Computed values

Crystal  Space group  Method  Magnetic moment [μ_B/atom]
BiMn$_2$O$_6$  P$\bar{3}$1m, no. 162  r2SCAN+U  0.6